rev-vdW-DF2 run on HfRhAl(100) surface [Pnma, No. 62], film 12.6 angstroms in thickness (remark: doubtful: it includes the strain energy of another functional's geometry) finished: surface energy γ = 2.2 J m-2
PET-OMAD-S (machine-learned potential) run on chalcopyrite-ordered InGaAs2(110) surface, film 8.3 angstroms in thickness finished: surface energy γ = 0.6 J m-2
HSE06 run on Ir3B2 [Fdd2], (010) surface, 12.0 Å film (remark: doubtful: it includes the strain energy of another functional's geometry) finished: surface energy γ = 2.9 J m-2
HSE06 run on Be3ZnO4 [I-42m], (100) surface, 6.0 Å film finished: surface energy γ = 3.1 J m-2
r²SCAN run on PbSnSSe(11-20) surface [R3m, No. 160], film 8.4 angstroms in thickness (remark: doubtful: the cells may differ in a second way, such as a distortion that only some of them made, so their differences needn't come from the stated change) finished: surface energy γ = 0.2 J m-2
GGA-PBEsol run on Mo3GeSi5(010) surface [Imm2, No. 44], film 14.4 angstroms in thickness finished: surface energy γ = 3.0 J m-2
HSEsol run on Ba4LaO5 [I4], (100) surface, 8.5 Å film (remark: doubtful: it includes the strain energy of another functional's geometry) finished: surface energy γ = 0.5 J m-2
mBEEF run on In2Te(100) surface [C2/m, No. 12], film 12.5 angstroms in thickness (remark: doubtful: it includes the strain energy of another functional's geometry) finished: surface energy γ = 0.2 J m-2
r²SCAN run on MgRuCoSi [F-43m], (110) surface, 6.2 Å film finished: surface energy γ = 1.9 J m-2
rMS-RPBEl run on MgRh4Se8 [F-43m], (001) surface, 5.2 Å film (remark: doubtful: it includes the strain energy of another functional's geometry) finished: surface energy γ = 0.3 J m-2
LDA run on Ge2STe(110) surface [P2_1/m, No. 11], film 16.4 angstroms in thickness (remark: doubtful: it includes the strain energy of another functional's geometry) finished: surface energy γ = 0.4 J m-2
PET-OMat-S (machine-learned potential) run on La2PdCuGe2 [P-6m2], (11-20) surface, 6.4 Å film finished: surface energy γ = 1.1 J m-2
MS-B86bl run on Au3SnBi3(10-11) surface [R-3, No. 148], film 13.6 angstroms in thickness (remark: doubtful: it includes the strain energy of another functional's geometry) finished: surface energy γ = 0.3 J m-2
SevenNet-l3i5+D3(BJ) (machine-learned potential) run on Nb2Co2GaSb(110) surface [I-42d, No. 122], film 8.2 angstroms in thickness finished: surface energy γ = 2.1 J m-2
PET-OMAD-S (machine-learned potential) run on Ti5Ru4Rh(110) surface [P4/mmm, No. 123], film 8.6 angstroms in thickness finished: surface energy γ = 2.4 J m-2
PET-OMat-S (machine-learned potential) run on Fe2CoAl(110) surface [F-43m, No. 216], film 4.0 angstroms in thickness finished: surface energy γ = 2.1 J m-2
HSE06 run on RhNiCu2 [R-3m], (11-20) surface, 7.7 Å film (remark: doubtful: it includes the strain energy of another functional's geometry) finished: surface energy γ = 1.8 J m-2
GGA-PBEsol run on TiCu3Al2(10-10) surface [P6_3/mmc, No. 194], film 10.6 angstroms in thickness finished: surface energy γ = 2.0 J m-2
PET-OMat-S (machine-learned potential) run on calcium squarate(110) surface [I4_1/amd, No. 141], film 4.9 angstroms in thickness finished: surface energy γ = 0.3 J m-2
MACE-MPA-0 (machine-learned potential) run on Mn4CuAl5 [P4/mmm], (110) surface, 5.8 Å film finished: surface energy γ = 1.7 J m-2
MACE-MPA-0 (machine-learned potential) run on LaRuIrGa2 [I-4m2], (100) surface, 6.5 Å film finished: surface energy γ = 1.5 J m-2
GGA-PBEsol run on CaNi4Sb2(100) surface [I4/mcm, No. 140], film 7.6 angstroms in thickness finished: surface energy γ = 1.4 J m-2
PET-OMAD-S (machine-learned potential) run on TaWMo(110) surface [I4mm, No. 107], film 13.5 angstroms in thickness finished: surface energy γ = 3.1 J m-2
PET-OMat-S+D3(BJ) (machine-learned potential) run on CsRbSb2S4(100) surface [C2, No. 5], film 19.7 angstroms in thickness finished: surface energy γ = 0.3 J m-2
HSE06 run on InAlTe3 [Cc], (010) surface, 6.4 Å film finished: surface energy γ = 0.3 J m-2
HSE06 run on Zr4N3(100) surface [I4/mmm, No. 139], film 4.5 angstroms in thickness (remark: doubtful: it includes the strain energy of another functional's geometry) finished: surface energy γ = 1.6 J m-2
r²SCAN run on SrAgBi(11-20) surface [R-3m, No. 166], film 5.0 angstroms in thickness (remark: doubtful: it includes the strain energy of another functional's geometry) finished: surface energy γ = 0.6 J m-2
r²SCAN run on Pb5HgTe6(010) surface [C2/m, No. 12], film 20.3 angstroms in thickness finished: surface energy γ = 0.2 J m-2
r²SCAN run on zirconium carbosulfide MAX phase(11-20) surface, film 5.1 angstroms in thickness finished: surface energy γ = 2.3 J m-2
HSE06 run on CrPd3Au(001) surface [C2/c, No. 15], film 9.0 angstroms in thickness (remark: not the ground state; doubtful: it includes the strain energy of another functional's geometry) finished: surface energy γ = 1.1 J m-2
MACE-MPA-0+D3(BJ) (machine-learned potential) run on CdZnO2(010) surface [Pna2_1, No. 33], film 6.9 angstroms in thickness finished: surface energy γ = 1.0 J m-2
GGA-PBEsol run on TaPt5(010) surface [C2/m, No. 12], film 7.8 angstroms in thickness finished: surface energy γ = 2.6 J m-2